Simulation summary

In3Ga2AlAs3N3 in P3m1 by PET-MAD-S 1.6 (machine-learned potential) => energy of formation -0.18 eV per atom
VMnCS in P3m1 by PET-OMat-S (machine-learned potential) => energy of formation -0.30 eV per atom
GeTe in P4/nmm by PBEsol => energy of formation -0.09 eV per atom [observed: GeTe (R3m): formation enthalpy = -33.5 kJ/mol]
NbHfCN in R3m by r2SCAN+rVV10 (remark: doubtful: it includes the strain energy of another functional's geometry) => energy of formation -1.36 eV per atom
TiWCN in P3m1 by LDA => energy of formation -0.90 eV per atom
Co3V in I4/mmm by PET-OMat-S (machine-learned potential) => energy of formation -0.12 eV per atom
Ga6PNAs3Sb in Cm by PBE => energy of formation -0.19 eV per atom
Al2GaInSe6 in R3 by PBE => energy of formation -0.59 eV per atom
Sn2Cd2As3P in C2 by r2SCAN+D3(BJ) (remark: doubtful: it includes the strain energy of another functional's geometry) => energy of formation -0.17 eV per atom
AlInO3 in R32 by r2SCAN+D3(BJ) => energy of formation -2.52 eV per atom
AgTi3S3 in P63/mmc by LDA => energy of formation -0.96 eV per atom
ZrWSi in P-62m by PBE => energy of formation -0.54 eV per atom
Al3GaIn5Sb3As6 in P31m by r2SCAN (remark: doubtful: it includes the strain energy of another functional's geometry) => energy of formation -0.34 eV per atom
chalcopyrite GaCuSe2 by PBE => energy of formation -0.49 eV per atom [observed: formation enthalpy = -316.6 kJ/mol]
ordered Sn0.5Ge0.5O2 in C2 by SevenNet-0 (machine-learned potential) => energy of formation -1.49 eV per atom
Pb2Si4C5Ge in Cm by LAK (remark: doubtful: it includes the strain energy of another functional's geometry) => energy of formation 0.52 eV per atom